When a free-standing (001) slab of monoclinic (P21/c) HfO₂ with 6 cation layers (with 2 × (O added as a peroxide) on each face per 26 Å² cell) is calculated with r2SCAN+rVV10 (remark: not checked against measurements; rough), the triplet–singlet energy difference (positive when the singlet is lower) is 3.1 eV.